DFT results

compound & case & functional & remark & equilibrium defect charge state across the full band gap of Al₀.₂₅Ga₀.₇₅N [e] \\
\hline
Ga on Al's site near the interface of Al2O3 on Al0.25Ga0.75N(0001) & 3.1 Å into the amorphous Al2O3 from interface 2, the N face, (000-1), of Al0.25Ga0.75N against Al2O3, at a site bonded to 4 O & HISS & one site in one model; shallow levels aren't counted & 0.00 \\
Si_Ga near the interface of the Si₃N₄-capped polar faces of Al₀.₂₅Ga₀.₇₅N & 3.9 Å into the Al0.25Ga0.75N from interface 2, the N face, (000-1), of Al0.25Ga0.75N against Si3N4, at a site bonded to 4 N & HISS & one site in one model; shallow levels aren't counted & 1 \\